Computed values

When TaSiC2 [P3m1] is calculated with PET-OMat-S (machine-learned potential), the shear modulus (Hill average) is 74.07 GPa, the Young's modulus (Hill average) is 197.1 GPa, the elastic constant C11 is 334.1 GPa, the elastic constant C12 is 107.8 GPa, the elastic constant C13 is 111.6 GPa and the elastic constant C33 is 422.3 GPa.
When GeSiO4 [P21] (-2.4% biaxial strain in the (100) plane) is calculated with TPSS, the hole mass (harmonic mean over directions) is 2.774 m_e.
We ran LDA on Ge2ZrTiO6 [P4mm] and found that its hole mass (harmonic mean over directions) is 0.612 m_e.
We ran PET-OMAD-S (machine-learned potential) on WGeSi [Cm] and found that its volume is 14 Å³ per atom.
When TaVN2 [Pmm2] is calculated with PBEsol, the bulk modulus is 348 GPa.
When Cu2In [Amm2] is calculated with PET-OMat-S (machine-learned potential), the formation energy is 0.1 eV per atom. As measured, Cu2In (η, P63/mmc) has a formation enthalpy of -24 kJ/mol.
We ran PBE+D3(BJ) on Al2AsSb [R3m] (-1.5% biaxial strain in the (0001) plane) and found that its lowest optical phonon at the zone centre (negative if imaginary) is 57.28 cm⁻¹.
We ran HSE06 on zinc-blende SiGe [F-43m] and found that its calculated band gap is 1.1 eV. Experiment gives Si0.5Ge0.5 (alloy, amorphous) an optical gap of 1.45 eV (film, hydrogenated a-Si,Ge:H, about 50 at.% Ge, glow discharge, Tauc plot).